Calculations on the aqueous cleavage of the Ge-Ge bond of GeH2-Ge on an edge of a ten-atom cage cut from germanium and capped with H, as on a (100) face (a cluster model of germanium) by water (3 additional explicit water molecules, pure water, direct pathway without an adduct) with ωB97M-V/C-PCM//B3LYP-D4 (remark: this method missed its lab check; rough, as its top isn't a saddle; ωB97M-V's barriers for Ge and SiGe are far above those from measured etch rates) yield an effective activation Gibbs energy at 25 °C (maximum rise above the lowest preceding minimum, reactants included) of 174.3 kJ mol⁻¹ and a log10 of the Eyring rate constant per bond (s⁻¹) in pure water at 25 °C of -17.8.
With rev-vdW-DF2, we obtain for an ordered monolayer of the phosphonic acid C8H19O3P (R-PO(OH)2 → RPO3* + H2, R = octyl) on bare Ir(111) (5.24 molecules per nm², 1 per cell) (remark: this kind of calculation missed its lab check; such tilts were far too large) a tail-group tilt (from surface normal) of 25 deg.
With CCSD(T)//ωB97X-D3(BJ), we obtain for the gas-phase dissociative ionization e⁻ + Nb(O)HEt2 → Nb(O)HEt⁺ + C2H5 + 2 e⁻ (remark: not checked against measurements; some of this molecule's thresholds have a large triples correction) a thermochemical reaction threshold ΔE(0 K) of 10.00 eV.
Calculations on a Zn atom (bonded to 4 O; 2.21 Å from the defect) at interstitial H (charge -1; as a hydroxyl; nearest metals Zn at 2.2 Å, Ga at 2.2 Å, In at 2.7 Å, Zn at 2.8 Å and Ga at 3.1 Å) in amorphous In-Ga-Zn oxide (In:Ga:Zn = 1:2:1) with r2SCAN (remark: such values missed their lab check; a learned potential made the glass; metals trap two of the electrons, and in HSE06 such forms are almost never as stable as charge +1; the sign means little, as η is near 1) yield a nuclear quadrupole coupling constant C_Q of ⁶⁷Zn of 15.4 MHz and a quadrupole asymmetry parameter η of 1.
With r2SCAN with semicore states, we obtain for an In atom (bonded to 5 O at 2.06 to 2.28 Å) in amorphous mixed oxide of indium, gallium and zinc in the atomic proportions 5:1:6 (defect-free, melt-quenched sample 5) (remark: such values missed their lab check, which had only other elements; a learned potential made the glass) a C_Q (e²qQ/h) of ¹¹⁵In of 212 MHz.
With r2SCAN on HSE06 geometries, we obtain for mercury substituting for zirconium in monoclinic ZrO2 (P2_1/c, No. 14) (charge -1, spin 1/2, about C1 symmetry, nucleus: Zr with 7 O at 2.06 to 2.29 Å, 2.11 Å from the atom with the most spin) (remark: this charge is never the stable one; the isotropic part is numerically unsure by about 3 MHz; the isotropic part lacks core polarization; in a test radical the isotropic part was over 25% off the all-electron value) an isotropic component of the ⁹¹Zr hyperfine tensor of 7.55 MHz.
Calculations on argon in an interstitial position in ferroelectric SrBi2Ta2O9 with DD-RSH-CAM (remark: the guest may have taken a host atom's site) yield an Ar–O nearest-neighbour bond length for charge +2 of 2.71 Å.
With PBEsol + harmonic transition-state theory on rescaled r2SCAN geometries and vibrations, we obtain for one oxygen atom introduced into the amorphous Cu50Ta50 structure (averaged over the simulated samples, no tunneling contribution) (remark: not checked against measurements; the glass itself settled at a site, which makes this unsure; a most stable site has a host atom moved to another place, and a lower one may have been missed; for H in metallic glasses such barriers are mostly above the measured ones; a learned potential made the glass; may be off by several orders of magnitude) a base-10 logarithm of the diffusivity in m²/s at 25 °C of -37.8, a base-10 logarithm of the diffusivity in m²/s at 100 °C of -31.6 and a base-10 logarithm of the diffusivity in m²/s at 400 °C of -20.5.